Compound; Case; Functional; Density of states within about 0.2 eV of the Fermi energy [states/eV per atom]
C40 niobium disilicide; (0001) surface plane, 10.9 Å slab; PBEsol; 0.753